| Crystal | Symmetry | Case | Method | Remark | Result |
|---|---|---|---|---|---|
| B₄N₂PAs | Cm, no. 8 | at the lattice parameters of B₄N₂PSb | vdW-DF-cx | - | density of states within about 0.2 eV of the Fermi level 0.204 states/eV per atom |
| FePt₂Ni₄ | C2/m, no. 12 | - | DFT (PBEsol) | - | magnetic moment 0.87 μB per atom |
| SrPtTeO₆ | P312, no. 149 | - | DFT (r2SCAN) | - | electron effective mass 2.54 electron masses |
| PdGa | Pm-3m, no. 221 | - | PET-OMAD-S (machine-learned potential) | - | bulk modulus 145 GPa |
| SrCoF6 | R-3m | - | hybrid DFT (HSE06) | doubtful: the cell isn't fully relaxed | calculated band gap 0.00 eV |
| Fe₃Pd₄ | C2/m, no. 12 | - | DFT (r2SCAN) | - | lattice constant a 8.718 Å; lattice constant b 3.831 Å; lattice constant c 5.861 Å; density 10.09 g/cm³; mean distance to the nearest neighbour 2.585 Å; β of the conventional cell 94.38 ° |
| LaLuK₂F₈ | P4/mmm, no. 123 | - | DFT (PBEsol) | - | lattice constant a 3.903 Å; lattice constant c 24.70 Å; density 4.802 g/cm³; mean distance to the nearest neighbour 2.395 Å |
| Y₃Ir | Cmcm, no. 63 | - | DFT (PBEsol) | - | volume 25.9 Å³ per atom |